DFT results

DFT-LDA gives the (100) face of tetragonal Mo5Nb2Ta (No. 139) (9.0 Å film) (remark: doubtful: it includes the strain energy of another functional's geometry) a surface energy per unit area of 3.17 J m⁻².
mBEEF gives triclinic SnHfLi4Na4O8 (No. 2) (remark: doubtful: it includes the strain energy of another functional's geometry) a formation enthalpy of -2.29 eV atom⁻¹.
rVV10 predicts that a 2D sheet of orthorhombic Si2Te (No. 63) (2 layers) has a density of states within about 0.2 eV of the Fermi energy of 0.151 states/eV per atom.
TASK gives monoclinic ordered Hf0.6Zr0.4SSe (No. 8) a reciprocal of the direction-averaged inverse hole effective mass of 0.349 m_0.
HSE06 hybrid DFT gives Ga substituting for Cd in AgCuCdSiSe4 (I-4) (1 in 4) a calculated max. energy gap near EF of 0.419 eV and a calculated energy gap between occupied and unoccupied states of 0.000 eV.
r2SCAN meta-GGA gives the (110) surface of Fe4Pt3Ni (P4/mmm) (7.5 Å film) a workfunction of 4.84 eV.
PET-MAD-S 1.6 (machine-learned potential) predicts that rhombohedral NbTi3C2N2 (No. 160) (remark: without LO-TO splitting) has a highest-frequency Γ mode without LO–TO splitting of 636 cm-1.
r2SCAN meta-GGA gives Cu2HgGeS3Te (Cm) a volume per atom of 21.9 A^3/atom.
HSE06 hybrid DFT predicts that the (0001) face of rhombohedral Mo2W3Ta2 (No. 166) (12.9 Å film) (remark: doubtful: it includes the strain energy of another functional's geometry) has a surface energy per unit area of 4.37 J m⁻².
WC gives Hf(Y) in rhombohedral MoY6O12 (No. 148) (1 in 12) (remark: doubtful: it includes the strain energy of another functional's geometry) a substitution energy of -0.04 eV.
HSE06 hybrid DFT gives v(Si)^{0} in cubic Mn2TaSi (No. 225) (32-atom cell) a density of states within about 0.4 eV of the Fermi energy of 0.306 states/eV per atom, a spin polarisation in the vicinity of the Fermi level of -23.77 %, a M_tot per cell of 17.65 μB and a maximum local spin moment of 3.045 μB.
GGA-PBEsol gives v(Na)^{0} in monoclinic GaNaAs (No. 12) (36-atom cell, from the pure elements) an energy of formation of 1.29 eV.